DFT results

Formula & Symmetry & System & Functional & Remark & Substitution energy [eV] \\
\hline
Sr3Rh2Zn intermetallic & R-3c & La-for-Sr substitution, substitution level 1/12 & DFT (r2SCAN) & - & -0.82 \\
Pt4AuSn intermetallic & P21/m & Ag-for-Pt substitution (next to 1 Au, 10 Pt and 1 Sn), substitution level 1/16 & MS0 & doubtful: it includes the strain energy of another functional's geometry & 0.04 \\
Hg2Zn2STe3 & Cm & Sb substituting for Zn (next to 4 Te), 1 in 8 & DFT (r2SCAN) & - & 2.69 \\
Ni2Cu4Al9 & P-3m1 & Ag substituting for Ni, 1 in 6 & hybrid DFT (HSE06) & - & 2.29 \\